1. e + MoOFCl → F + MoOCl+ + 2e (dissociative ionization, gas phase): r2SCAN-D4//ωB97X-D3(BJ) (remark: not checked against measurements) thermochemical threshold energy at 0 K 14.05 eV
2. isolated neutral N–Kr atom pair, collision treated classically, repulsive wall only, lowest state found, as a function of relative translational energy: scalar-relativistic MP2 (remark: not checked against measurements) momentum-transfer cross section (at 100 eV) 2.59 Å², momentum-transfer cross section (at 300 eV) 1.51 Å²
3. ordered Sc0.125Al0.875N in Cm, #8, Si-for-Sc substitution (Si_Sc), ordered structure, atoms exchanged with the bulk elements: r2SCAN with HSE06 band edges (remark: not checked against measurements) formation energy with Fermi level in mid gap 0.00 eV, most stable charge with Fermi level in mid gap 1 e
4. F on O's site in a stack of orthorhombic Hf0.5Zr0.5O2 between W(001) electrodes with 6.0 more O per nm², 2.4 Å from the outermost atomic plane of the electrode at interface 1, coordinated by 1 W and 2 Zr, 7.5×10¹³ cm⁻²: DFT-PBEsol (remark: one site in one model; only its sign was checked against measurements) shift of the electron barrier (positive if the effective work function rises) -0.06 eV
5. bare (100) face of TiN, reaction MoOF4 → MoOF3* + F* at a full inhibitor layer of acetylacetone (enol) (bound by Hacac → C5H7O2* + ½ H2; 3.4 per nm²), less one molecule per cell,, simulation cell cross-section 1.78 nm²: optB88-vdW//r2SCAN+rVV10 (remark: not checked against measurements) activation barrier (from the adsorbed state) 0.10 eV
6. NH2/NH-terminated β-Si3N4(0001) (6.0 NH2 nm⁻², 6.0 NH nm⁻²), reaction N-SiH3* + NH3 + NH3 → N-SiH2(NH2)* + H2 + NH3 (co-reactant's ligand exchange; following N-H* + SiH3(NiPr2) → N-SiH3* + HNiPr2; the grafted Si is bonded to one NH of the surface), periodic surface cell, 1.50 nm²: r2SCAN+rVV10 (remark: this method missed its lab check on barriers) activation barrier (from the adsorbed state) 1.07 eV, transition-state energy (relative to the separated reactants) 0.36 eV, reverse barrier (from the adsorbed products) 1.29 eV
7. perovskite-type SrTiO3 in which lanthanum replaces 1 of the strontium atoms and aluminum replaces 1 of the titanium atoms in 4 formula units, lowest-energy ordering identified, epitaxial (001) film strained biaxially by -2%, P2, axes a_pc ≤ b_pc, single-domain state at T = 0 K, strain held fixed: r2SCAN+rVV10 with PBEsol's Born charges and ε∞ (remark: this method missed its lab check; for one orientation of the dopants; omits the quantum motion that keeps real SrTiO3 non-polar) permittivity between fields of ±1 MV/cm (normal to the film) 79.2, polarization induced by 1 MV/cm (normal to the film, in the stiffer sense) 6.90 μC/cm², energy density stored at 1 MV/cm (normal to the film, in the stiffer sense) 3.32 J/cm³
8. tetragonal (P42/nmc) ZrO2 with Si on 18.8% of the cation sites, stress-free, one quasi-random Zr26Si6O64 cell: DFT-PBEsol (remark: the same calculation in r2SCAN+rVV10 missed its lab check; the monoclinic phase is strongly distorted; a more distorted form of the stress-free monoclinic phase is lower; the tetragonal cell is distorted, and is tetragonal only on average) energy relative to the monoclinic phase -38.0 meV per formula unit
9. beta-Ga2O3 in C2/m, Be on Ga's site next to interstitial H, charge 0, at a 4-fold site of Ga, Cs symmetry, local vibrational mode: the 3rd highest of 3: DFT-r2SCAN (remark: may lie within the host's longitudinal optical band) share of the mode's kinetic energy (on the defect's Be) 0.65, share of the mode's kinetic energy (on an O 1.60 Å from the defect's Be, the higher in share of 2 such) 0.11, share of the mode's kinetic energy (on an O 1.60 Å from the defect's Be, the lower in share of 2 such) 0.11
10. clean Cu(111) surface, methoxo(methyl)bis(methylcyclopentadienyl)hafnium adsorbed on a full inhibitor layer of pyridine (bound by pyridine → C5H4N* + ½ H2; 4.7 per nm²), less one molecule per cell,, simulation cell cross-section 1.48 nm²: r2SCAN+rVV10 shortest distance from the molecule's H to an inhibitor's H 2.01 Å, height of the precursor's Hf above the undisturbed layer's top heavy atom 2.4 Å, net Bader charge of the adsorbed molecule -0.04 e
11. c-boron arsenide, P-for-B substitution (P_B): DD-RSH-CAM (remark: unreliable, as a larger cell changes the relaxation energy greatly) mean phonon energy (hole capture at charge +1) 44 meV
12. amorphous In2O3, O atom (bonded to 3 In; 2.96 Å from the defect) at interstitial H (charge +1; as a hydroxyl; nearest metals In at 2.9 Å, In at 2.9 Å, In at 2.9 Å, In at 3.1 Å and In at 3.1 Å): DFT-r2SCAN (remark: not checked against measurements; a learned potential made the glass; without the cell's charged background, about 0.2 eV higher per unit of positive charge; with the core hole its sign may differ) initial-state O 1s binding-energy shift (relative to its element's mean in the defect-free film) -0.32 eV, initial-state O 1s binding-energy shift (relative to the same atom without the defect) -0.06 eV
13. IGZO in P2/m, #10, Si–Si complex (Si_Ga–Si_Ga), Ga and Zn ordered in rows, charge +2, Ci but nearly C2h symmetry, local vibrational mode: the highest of 8: HSE06 at r2SCAN's lattice (remark: its lab check passed, but had no case like this) harmonic wavenumber 949 cm-1
14. AlMe2(OiPr) adsorbed on a free monolayer of h-BN, non-dissociative adsorption, θ = 0.74 nm⁻²: r2SCAN+rVV10 (remark: not checked against measurements; counts from the monomer, though the vapour can be largely dimers) adsorption energy (negative if bound) -0.67 eV
15. Ru adatom on free-standing 1H-MoSe2 monolayer with a MoSe_6 vacancy, one Mo removed with all six nearest Se, relaxed adsorption geometry: r2SCAN+rVV10 (remark: this method missed its lab check) distance from the sheet's mid-plane 0.41 Å
16. one zinc atom on an unsupported, defect-free monolayer of 1H-MoS2, relaxed adsorption geometry: r2SCAN+rVV10 (remark: this method missed its lab check) distance from the sheet's mid-plane 4.21 Å
17. alpha-quartz silica, Zr–vacancy complex (Zr_Si–V_O), charge +1, spin 1/2, about C1 symmetry, nucleus: O with 2 Si at 1.61 Å, 3.77 Å from the atom with the most spin: PBEsol on HSE06 geometries (remark: this charge is never the stable one) isotropic ¹⁷O hyperfine coupling a -2.64 MHz, axial ¹⁷O hyperfine coupling b (A∥ = a + 2b) -0.62 MHz, quadrupole coupling eQVzz/h of ¹⁷O -4.91 MHz, net spin on the atom (in its Voronoi cell) 0.005 electrons
18. the gas-phase reaction Al(CH3CH(CH3)O)(CH3)2 + Si(O)(OSiH3)2 → Al(OSi(CH3)(OSiH3)2)(CH3CH(CH3)O)(CH3), second reactant: a molecular model of a silanone, which is an Si=O; surface modeled: silica: ωB97X-D3(BJ) Al-C distance (reacting bond in the first reactant) 1.95 Å, Al-C Mayer bond order (reacting bond in the first reactant) 1.08, Hirshfeld charge on the Al in the first reactant 0.61 e
19. oxygen vacancy near the Al2O3/GaN(0001) interface, Al2O3/GaN interface #2 (N-polar, (000-1)), 3.2 Å on the amorphous Al2O3 side, bonded to 3 Al, E_F at the valence-band top of GaN, O2 molecules as reference: DFT-HSE06 (remark: one site in one model; includes a wider rearrangement of the stack; not converged with the cell's size; a lower structure may be missing; not checked against measurements) formation energy (charge +2) 0.53 eV
20. reaction Ru(C2H5)Cp(CO)2* → Ru(C2H4)Cp(CO)2* + H* on Ru(10-11): harmonic transition-state theory on optB88-vdW//rev-vdW-DF2 (remark: the same calculation in rev-vdW-DF2 missed its lab check on barriers) log10 of the forward rate constant in s⁻¹ (200 °C) 7.3, log10 of the forward rate constant in s⁻¹ (300 °C) 8.2, log10 of the forward rate constant in s⁻¹ (400 °C) 8.9, log10 of the reaction probability per collision from the gas (300 °C) 0.0
21. hydroxylated (-111) face of monoclinic-phase HfO2 bearing 2.3 terminal and 2.3 bridging OH groups per square nanometer, O atom (in C9H24HfN3O3; bonded to 2 O, and to Hf of the surface) of the adsorbed product of the step O-Hf(NEtMe)3* + O3 → O-Hf(NEtMe)2(NMeCHMe-OOOH)* (earlier: Hf(NEtMe)4 binds at O-H and loses NEtMe as HNEtMe), adsorbed at an areal density of 0.76/nm²: r2SCAN on r2SCAN+rVV10 geometries (remark: the product may have lower forms; less sure, as electrons probably drifted into a level that the hole pulls down) Bader charge of O (with the core hole, counting its charge) -0.08 e, adsorbate's gain of Bader electrons with the core hole (which overstates the charge transfer) 0.26
22. initially bare Al(111), after adsorbing 10.9 F per nm², 0.83 nm² cell: r2SCAN+rVV10 (remark: a rebuilt layer, which a real surface needn't reach) mean Bader charge before the modification (lifted surface Al bonded to 5 F of the added atoms) 0.01 e, mean Bader charge after the modification (lifted surface Al bonded to 5 F of the added atoms) 2.64 e
23. aqueous [VO2(C4H4O6)(H2O)]⁻, distorted trigonal bipyramidal, singlet, ligand bound by 1 alcohol O and 1 carboxyl O, protonated at alcohol O and carboxyl O; ligand, in any protonation state: L-tartrate: ωB97M-V/SMD//B3LYP-D4 with no outer waters intrinsic atomic orbital charge on V 1.42 e, intrinsic atomic orbital charge on the L-tartrate ligand -1.24 e, intrinsic atomic orbital charge on the water ligand 0.18 e, mean intrinsic atomic orbital charge per oxo ligand -0.68 e, intrinsic atomic orbital charge on the most positive H 0.443 e
24. zircon-type hafnium silicate, vacancy–vacancy complex (V_Hf–V_O), charge -3, spin 1/2, about Cs symmetry, nucleus: O with 1 Si at 1.63 Å and 2 Hf at 2.12 to 2.26 Å, 1.63 Å from the atom with the most spin, mean of 2 alike: PBEsol on HSE06 geometries isotropic ¹⁷O hyperfine coupling a -35.5 MHz, axial ¹⁷O hyperfine coupling b (A∥ = a + 2b) -9.60 MHz, quadrupole coupling eQVzz/h of ¹⁷O -2.76 MHz, net spin on the atom (in its Voronoi cell) 0.059 electrons